Calculated properties

* Sb7Te (R3m), (10-11) surface: r2SCAN+rVV10 γ_surf 0.39 J/m²
* Ta3C2 (P63mc), (20-21) surface: r2SCAN γ_surf 2.72 J/m²
* Cs₈(SH)₄(SeH)₃F (Pm, No. 6), (001) slab: r2SCAN+rVV10 (remark: perhaps lowered by a distortion) γ_surf 0.29 J/m²
* ZnSiAs₂ (P-42c, No. 112), (102) slab: r2SCAN (remark: may be polar) γ_surf 0.80 J/m²
* RuTeSe (Pbca, No. 61), (111) slab: r2SCAN γ_surf 1.07 J/m²
* MgSn₂O₅ (Cmcm, No. 63), (110) slab: r2SCAN γ_surf 0.90 J/m²
* Nb₁₂WO₃₃ (C2, No. 5), (20-1) slab: r2SCAN (remark: may be polar) γ_surf 1.05 J/m²
* Hf4Zr8C8S5 (P-6m2), (0001) surface: r2SCAN γ_surf 0.85 J/m²